Simulation summary

formula; case; theory; remark; log10(k_des/s⁻¹) for molecular desorption at 250 °C; log10(k_des/s⁻¹) for molecular desorption at 400 °C
OH-terminated amorphous SiO₂ (4.1 OH nm⁻²); "MoO2Cl2 adsorbed on a full inhibitor layer of (diethylamino)trimethylsilane (bound by SiMe3(NEt2) + H* → SiC3H9* + C4H11N; 2.8 per nm²), less one molecule per cell,, in-plane cell area 1.45 nm²"; transition-state theory on ωB97M-V//r²SCAN+rVV10; "not checked against measurements; one patch of a glass that a learned potential made; the slab has a lower form; with estimated vibrations"; 11.5; 12.8